Calculated properties

| Formula | Symmetry | Case | Functional | Remark | Result | experiment |
|---|---|---|---|---|---|---|
| CaZnSi2 | No. 166 | - | r2SCAN | - | energy of formation -0.10 eV/atom | - |
| Nb2NiAl3 | R-3m | - | HSE06 | without LO-TO splitting | top optical phonon 538 cm-1 | - |
| Zr2Co2Ni | No. 71 | - | PET-OMat-S (machine-learned potential) | without LO-TO splitting | top optical phonon 267 cm-1 | - |
| Pb4SnTe5 | R-3m | - | r2SCAN+rVV10 | - | calculated band gap 0.79 eV | Pb0.8Sn0.2Te (alloy, Fm-3m): band gap 0.21 eV (300 K, p-type, electrolyte contact, near-surface region, capacitance-voltage extrapolation) |
| Sn2CuO2Cl2 | No. 12 | - | rVV10 | - | volume 19.2 Å³/atom | - |
| PdNi2Ge4 | No. 166 | +3% (0001) biaxial strain | PET-OMat-S (machine-learned potential) | - | energy relative to the unstrained cell 17.91 meV/atom; mean in-plane stress, positive in tension 5.779 GPa | - |
| LiCuSc2S4 | No. 121 | - | MVS | doubtful | hole mass (harmonic mean over directions) 3.416 m_e | - |
| molybdenum(III) iodide | No. 12 | - | LC-ωPBE | - | calculated band gap 7.73 eV | - |
| Sn2Pt2S7Te | No. 8 | [001], [010] shear strain component = +5.4% | HSE06 | - | calculated band gap 1.13 eV | - |
| Pd2P | No. 225 | - | OFR2 | - | energy of formation -0.41 eV/atom | - |
| RhAg2Ga | No. 123 | - | PBEsol | - | volume 15.2 Å³/atom | - |
| zinc pyroarsenate | No. 12 | P = 15 GPa | HSE06 | without LO-TO splitting | top optical phonon 1092 cm-1 | - |